Simulation summary

| compound | symmetry | theory | incompressibility [GPa] |
|---|---|---|---|
| MnP₂Ti₆ | P-62m, #189 | DFT-PBEsol | 161 |